DFT results

PET-OMat-S (machine-learned potential) predicts that beryllium substituting for gallium (Be(Ga)) (site 4 of 7) in As3Ga7PSb3 (P1, No. 1) (1/14 substitution) has a ΔE_sub of 0.4 eV.

WC gives tantalum substituting for molybdenum (Ta(Mo)) in MoTi (Pm-3m, No. 221) (1/16 substitution) (remark: doubtful: it includes the strain energy of another functional's geometry) a ΔE_sub of 0.3 eV.

PET-OMat-S (machine-learned potential) predicts that phosphorus substituting for tellurium (P(Te)) in CdPbSeTe (R3m, No. 160) (ε_biaxial = +3%, strain plane (0001) in the ordered-cell basis, doping level 1/7) has a ΔE_sub of 1.2 eV.

DFT (PBEsol) gives W substituting for Mo in MoN (Amm2) (under -3% of biaxial strain in the (10-10) plane, 1 in 16) a ΔE_sub of 0.4 eV.

DFT (PBEsol) predicts that bismuth substituting for tin (Bi(Sn)) in Ge3Si2Sn (I-4m2, No. 119) (1/5 substitution) (remark: doubtful: it includes the strain energy of another functional's geometry) has a ΔE_sub of 1.0 eV.

DFT (PBEsol) predicts that aluminum substituting for germanium (Al(Ge)) in Ag2GeLi4Zn (R3m, No. 160) (1/4 substitution) (remark: doubtful) has a ΔE_sub of 0.3 eV.

MACE-MPA-0 (machine-learned potential) predicts that N substituting for C in Nb2SC MAX phase (P63/mmc) (1 in 8) has a ΔE_sub of -0.8 eV.

DFT-LDA predicts that gallium substituting for tin (Ga(Sn)) in ordered Sn0.25Si0.75 (R3m, No. 160) (1/7 substitution) has a ΔE_sub of -0.3 eV.

DFT (PBEsol) gives Cu substituting for Ni in TiNiSi4 (P4/mmm) (1 in 4) a ΔE_sub of 1.5 eV.

DFT-LDA gives tin substituting for aluminum (Sn(Al)) in AlGaO3 (R3c, No. 161) (1/8 substitution) (remark: doubtful: it includes the strain energy of another functional's geometry) a ΔE_sub of 7.1 eV.

DFT (PBE) predicts that tin substituting for indium (Sn(In)) in BInP2 (P-4m2, No. 115) (1/8 substitution) has a ΔE_sub of 1.0 eV.

vdW-DF gives manganese substituting for iron (Mn(Fe)) in FeLiP (P4/nmm, No. 129) (1/8 substitution) (remark: doubtful: it includes the strain energy of another functional's geometry) a ΔE_sub of 0.0 eV.